KInH (R-3m) / r2SCAN+rVV10 / nearest neighbours (In–H) 1.92 Å / nearest neighbours (K–H) 2.71 Å
Li4AlSbO6 (C2) / r2SCAN meta-GGA / gap slope with pressure 46.6 meV/GPa / calculated gap slope with log volume -5.22 eV / calculated least direct gap slope with log volume -5.07 eV / hydrostatic bulk modulus 112 GPa